aqueous-phase rupture of the Zr–N linkage in ZrF$_{3}$-NHZr(OH)$_{3}$, a molecular model of surface-oxidised zirconium nitride, by H$_{2}$O$_{2}$ whose O–O bond stays unbroken, 3 additional explicit water molecules, 1 M etchant, pathway in which the metal first binds the incoming group
functional: PBE0-D3(BJ)/SMD//B3LYP-D4
remark: this method missed its lab check; includes the metal's uptake of water; the metal may hold too few waters; forms with a further bridge, which can be much lower, were left out
ΔG of the product complex vs. separated reactants (25 °C): -218.4 kJ/mol

niobium silicide NbSi$_{2}$ [P6$_{2}$22], C40 crystal, stretched in the [10-10] direction, cell otherwise free to relax
functional: r2SCAN meta-GGA
volume change at 1% tensile strain: 0.7 %
volume change at 2.5% tensile strain: 1.7 %
volume change at 5% tensile strain: 3.5 %
volume change at 7.5% tensile strain: 5.2 %
volume change at 10% tensile strain: 6.9 %
volume change at 12.5% tensile strain: 8.5 %

amorphous InGaZnO$_{4}$ quenched at 270 K/ps, metal with a share of the trapped electrons at an O vacancy holding one H (charge -1; with two electrons trapped on metals)
functional: r2SCAN meta-GGA
remark: such values missed their lab check; a learned potential made the glass; most sites may ionize in a larger cell; most sites include a lasting rearrangement of the glass; most sites are probably less stable than at charge +1
average absolute value of e²qQ/h (C_Q) for ⁶⁷Zn at 11 such sites occupied by zinc: 22.7 MHz
minimum magnitude of the ⁶⁷Zn quadrupolar coupling constant C_Q over 11 sites where that atom is Zn: 14.8 MHz
maximum magnitude of the ⁶⁷Zn quadrupolar coupling constant C_Q over 11 sites where that atom is Zn: 43.3 MHz
1σ spread in the magnitude of C_Q(⁶⁷Zn) across 11 Zn sites: 9.0 MHz

hydroxylated α-Al$_{2}$O$_{3}$(1-102) with terminal and bridging OH densities of 4.1 and 4.1 nm⁻² respectively, ordered monolayer of the aminosilane C22H49NSi (O-H* + R-SiMe2(NMe2) → O-SiMe2R* + HNMe2, R = octadecyl), coverage 2.74 molecules nm⁻², 2 per surface cell
functional: optB88-vdW on rev-vdW-DF2 geometries
remark: this kind of calculation missed its lab check; such changes were mostly too negative
vacuum level shift ΔE$_{vac}$ on coating, excluding band bending: 0.15 eV